* monoclinic O2Zr (space group P2_1/c, No. 14), Tc replacing Zr, charge -3, spin 1, about C1 symmetry, nucleus: Zr with 7 O at 2.13 to 2.30 Å and 1 Tc at 2.71 Å, 2.71 Å from the atom with the most spin: HSE06 (remark: hardly checked against measurements for such a metal; this charge is never the stable one; the ground state is unsure; the isotropic part is numerically unsure by about 3 MHz; the isotropic part lacks core polarization) a_iso(⁹¹Zr) -2.18 MHz
* aqueous conversion of [Ba(C2O4)(OH)(H2O)6]⁻ (distorted dodecahedral, singlet, ligand bound by 1 carboxyl O) to [Ba(C2O4)(OH)(H2O)5]⁻ (capped trigonal prismatic, singlet, ligand bound by 1 carboxyl O), balanced by liquid water; ligand, in any protonation state: oxalate: PBE0-D3(BJ)/SMD//B3LYP-D4 with no outer waters (remark: not checked against measurements) standard Gibbs free energy change at 25 °C -7.3 kJ mol⁻¹
* dicobalt hexacarbonyl tert-butylacetylene adsorbed on bare β-Si3N4(0001), coverage 0.67 per nm², intact: r2SCAN+rVV10 (remark: not checked against measurements; partly dissociated, with a bond stretched by over 18%; the surface is metastable, as it has a lower form; at best metastable, as a reacted form is lower in r2SCAN+rVV10; a bond of the surface opens) E_ads (negative for stable adsorption) -7.49 eV
* amorphous InGaZnO4, reaction Ga-O + NH3 → Ga-NH2 + H-O of one molecule with one Ga-O bond, mean over 3 typical bonds: rev-vdW-DF2 on r2SCAN+rVV10 geometries (remark: the same calculation in r2SCAN+rVV10 missed its lab check on reaction energies; a learned potential made the glass; the search is unsure in glasses with a metal; at some sites the attacked bond doesn't fully break; at some sites it includes a lasting rearrangement of the glass) ΔEr with respect to the isolated gas molecule and the empty glass host (exothermic if < 0) 2.03 eV